DFT results

Formula  Space group  System  Functional  Remark  Result
InAlP2  #115  Ta atom occupying an Al lattice site  HSE  -  highest stable charge state 2 e
cubic La2O3  Ia-3  Ca on La's site, on the 24d site with 6 O neighbours at a mean 2.45 Å  DD-RSH-CAM  this method missed its lab check  highest stable charge state 2 e; minimum stable charge q_min -1 e
MgZn3Se4  #215  Pd atom occupying a Mg lattice site, alloy with an ordered atomic arrangement  r²SCAN with HSE06 band edges  -  highest stable charge state 1 e; minimum stable charge q_min -1 e